Simulation summary

crystal, case, method, remark, enthalpy at 298 K relative to the separated reactants [kJ/mol]
ZrCl₄···CH₃OH precursor complex on the gas-phase protolysis pathway to Zr(CH₃O)Cl₃ + HCl, singlet, PW6B95-D3(BJ)//ωB97X-D3(BJ), not checked against measurements, -72.7
the reactant complex of the gas-phase ligand exchange Mo(CH2CHCH2)Cp(CO)2 + AlCl3 → Mo(CH2CHCH2)Cl(CO)2 + AlCpCl2, singlet, PW6B95-D3(BJ)//ωB97X-D3(BJ), not checked against measurements, -105.5